{"compound": "hexagonal Fe3ScSi2", "space_group": "P6/mmm", "method": "DFT (r2SCAN)", "partial DOS of Sc 3d states at EF per eV and Sc atom": 0.18, "partial DOS of Fe 3d states at EF per eV and Fe atom": 0.21, "partial DOS of Si 3p states at EF per eV and Si atom": 0.063}
{"compound": "orthorhombic BaBiPt", "space_group": "Imma", "method": "r2SCAN+rVV10", "partial DOS of Ba 5d states at EF per eV and Ba atom": 0.23, "partial DOS of Pt 5d states at EF per eV and Pt atom": 0.24, "partial DOS of Bi 6s states at EF per eV and Bi atom": 0.024, "partial DOS of Bi 6p states at EF per eV and Bi atom": 0.65}
{"compound": "orthorhombic HfNbSb", "space_group": "Pmmn", "method": "DFT (r2SCAN)", "partial DOS of Hf 5d states at EF per eV and Hf atom": 0.48, "partial DOS of Nb 4d states at EF per eV and Nb atom": 0.50, "partial DOS of Sb 5s states at EF per eV and Sb atom": 0.010, "partial DOS of Sb 5p states at EF per eV and Sb atom": 0.052}
{"compound": "hexagonal Ba2Ga3Si", "space_group": "P-6m2", "method": "DFT (r2SCAN)", "partial DOS of Ba 5d states at EF per eV and Ba atom": 0.71, "partial DOS of Ga 4s states at EF per eV and Ga atom": 0.028, "partial DOS of Ga 4p states at EF per eV and Ga atom": 0.40, "partial DOS of Si 3p states at EF per eV and Si atom": 0.23}
{"compound": "tetragonal Mg4Rh5Zn", "space_group": "P4/mmm", "method": "DFT (r2SCAN)", "partial DOS of Rh 4d states at EF per eV and Rh atom": 0.65, "partial DOS of Zn 3d states at EF per eV and Zn atom": 0.023}
{"compound": "monoclinic Ti4V3", "space_group": "P21/m", "method": "DFT (r2SCAN)", "partial DOS of Ti 3d states at EF per eV and Ti atom": 0.80, "partial DOS of V 3d states at EF per eV and V atom": 0.58}
{"compound": "tetragonal AuCuTaTi", "space_group": "P4mm", "method": "DFT (r2SCAN)", "partial DOS of Ti 3d states at EF per eV and Ti atom": 0.54, "partial DOS of Ta 5d states at EF per eV and Ta atom": 0.71, "partial DOS of Cu 3d states at EF per eV and Cu atom": 0.077, "partial DOS of Au 5d states at EF per eV and Au atom": 0.043}
{"compound": "orthorhombic Ni2PSn", "space_group": "Pnma", "method": "DFT (r2SCAN)", "partial DOS of Ni 3d states at EF per eV and Ni atom": 0.31, "partial DOS of Sn 5s states at EF per eV and Sn atom": 0.039, "partial DOS of Sn 5p states at EF per eV and Sn atom": 0.21, "partial DOS of P 3p states at EF per eV and P atom": 0.23}
{"compound": "tetragonal CaCuGe2Pd", "space_group": "I-4m2", "method": "DFT (r2SCAN)", "partial DOS of Ca 3d states at EF per eV and Ca atom": 0.37, "partial DOS of Pd 4d states at EF per eV and Pd atom": 0.34, "partial DOS of Cu 3d states at EF per eV and Cu atom": 0.17, "partial DOS of Ge 4s states at EF per eV and Ge atom": 0.048, "partial DOS of Ge 4p states at EF per eV and Ge atom": 0.49}
{"compound": "Mg5Ga2Bi", "space_group": "I4/mcm", "method": "DFT (r2SCAN)", "partial DOS of Ga 4s states at EF per eV and Ga atom": 0.054, "partial DOS of Ga 4p states at EF per eV and Ga atom": 0.77, "partial DOS of Bi 6s states at EF per eV and Bi atom": 0.029, "partial DOS of Bi 6p states at EF per eV and Bi atom": 0.48}
{"compound": "rhombohedral NiS2", "space_group": "R-3m", "method": "r2SCAN+rVV10", "partial DOS of Ni 3d states at EF per eV and Ni atom": 0.21, "partial DOS of S 3p states at EF per eV and S atom": 0.23}
{"compound": "orthorhombic AlBaGa2", "space_group": "Pnma", "method": "DFT (r2SCAN)", "partial DOS of Ba 5d states at EF per eV and Ba atom": 0.48, "partial DOS of Ga 4s states at EF per eV and Ga atom": 0.030, "partial DOS of Ga 4p states at EF per eV and Ga atom": 0.34, "partial DOS of Al 3p states at EF per eV and Al atom": 0.16}
{"compound": "trigonal AgBr9Mn2Rb3", "space_group": "P-3m1", "method": "r2SCAN+U+rVV10", "partial DOS of Ag 4d states at EF per eV and Ag atom": 0.33, "partial DOS of Mn 3d states at EF per eV and Mn atom": 0.12, "partial DOS of Br 4p states at EF per eV and Br atom": 0.14}
{"compound": "tetragonal GaRh2SiSr", "space_group": "P4/nmm", "method": "DFT (r2SCAN)", "partial DOS of Sr 4d states at EF per eV and Sr atom": 0.32, "partial DOS of Rh 4d states at EF per eV and Rh atom": 0.35, "partial DOS of Ga 4s states at EF per eV and Ga atom": 0.065, "partial DOS of Ga 4p states at EF per eV and Ga atom": 0.42, "partial DOS of Si 3p states at EF per eV and Si atom": 0.27}
{"compound": "monoclinic K3NaO6Rh2", "space_group": "C2/m", "method": "DFT (r2SCAN)", "partial DOS of Rh 4d states at EF per eV and Rh atom": 0.18, "partial DOS of O 2p states at EF per eV and O atom": 0.047}
{"compound": "cubic AuPd7", "space_group": "Fm-3m", "method": "DFT (r2SCAN)", "partial DOS of Pd 4d states at EF per eV and Pd atom": 1.27, "partial DOS of Au 5d states at EF per eV and Au atom": 0.30}